| Compound | Method | Energy relative to the initial configuration [eV] |
|---|---|---|
| Si: silicon with 1 B, 1 P and 1 H added, and 1 Si removed, in charge state +1, structure 575b39 | PBEsol | -1.13 |